Simulation summary

cubic ScCd [Pm3̄m], using the AgCd cell parameters by DFT (PBEsol) => nearest-neighbor distance averaged over all atoms 2.867 Å, avg. NN distance at the Sc site (8 neighbors) 2.867 Å
tetragonal TaGeSi [P4/nmm], using the WGeSi cell parameters by DFT (PBEsol) => nearest-neighbor distance averaged over all atoms 2.618 Å, avg. NN distance at the Ta site (10 neighbors) 2.663 Å
tetragonal ordered Zr₀.₅Hf₀.₅C [P4/mmm], using the ZrTaC₂ cell parameters by DFT (PBEsol) => nearest-neighbor distance averaged over all atoms 2.265 Å, avg. NN distance at the Hf site (6 neighbors) 2.273 Å
rhombohedral InAlO₃ [R3m], ε_biax = +2.4% in the (0001) plane, all other strains zero by DFT (PBEsol) => nearest-neighbor distance averaged over all atoms 1.963 Å, d_min(In–first shell) 2.188 Å, first-shell In bond distance (max.) 2.216 Å
purple plague (AuAl₂), ε_biax = +2% in the (001) plane, all other strains zero by DFT (PBEsol) => nearest-neighbor distance averaged over all atoms 2.634 Å, d_min(Al–first shell) 2.634 Å, first-shell Al bond distance (max.) 2.634 Å
trigonal SrGaSnH [P3m1], using the SrGaGeH cell parameters by DFT (PBEsol) => nearest-neighbor distance averaged over all atoms 2.102 Å, avg. NN distance at the Sn site (3 neighbors) 2.542 Å
rhombohedral B₆O [R3̄m], ε_biax = -3% in the (0001) plane, all other strains zero by DFT (PBEsol) => nearest-neighbor distance averaged over all atoms 1.542 Å, d_min(O–first shell) 1.447 Å, first-shell O bond distance (max.) 1.447 Å
trigonal TaVC₂ [P3m1], using the TaSiC₂ cell parameters by DFT (r2SCAN) => nearest-neighbor distance averaged over all atoms 1.976 Å, avg. NN distance at the V site (4 neighbors) 1.956 Å
tetragonal RuCuAl [I4mm], using the NiCuAl cell parameters by DFT (PBEsol) => nearest-neighbor distance averaged over all atoms 2.453 Å, avg. NN distance at the Ru site (14 neighbors) 2.648 Å
HfWCN [P3m1], on the lattice of NbWCN by DFT (PBEsol) => nearest-neighbor distance averaged over all atoms 2.173 Å, avg. NN distance at the Hf site (6 neighbors) 2.275 Å
cubic BN, ε_biax = -4.5% in the (001) plane, all other strains zero by DFT (PBEsol) => nearest-neighbor distance averaged over all atoms 1.516 Å, d_min(B–first shell) 1.516 Å, first-shell B bond distance (max.) 1.516 Å
Cu3TaSe4 [P-43m], on the lattice of Cu3VSe4 by DFT (PBEsol) => nearest-neighbor distance averaged over all atoms 2.414 Å, avg. NN distance at the Ta site (4 neighbors) 2.448 Å
B2 RuAl [Pm3̄m], ε_biax = +2.4% in the (001) plane, all other strains zero by DFT (PBEsol) => nearest-neighbor distance averaged over all atoms 2.619 Å, d_min(Al–first shell) 2.619 Å, first-shell Al bond distance (max.) 2.619 Å
tetragonal Ni₂C [I4/mcm], using the Ni₂B cell parameters by DFT (PBEsol) => nearest-neighbor distance averaged over all atoms 2.098 Å, avg. NN distance at the C site (10 neighbors) 2.099 Å
rhombohedral GaBO₃ [R3̄c], using the InBO₃ cell parameters by DFT (PBEsol) => nearest-neighbor distance averaged over all atoms 1.562 Å, avg. NN distance at the Ga site (6 neighbors) 2.157 Å
hcp Na by DFT (PBEsol) (remark: doubtful) => nearest-neighbor distance averaged over all atoms 3.658 Å, a-axis lattice constant 3.658 Å, cell length c 6.129 Å, minimum pair distance r_min around Na sites 3.658 Å [lab value: a = 3.767, c = 6.154 Å (α)]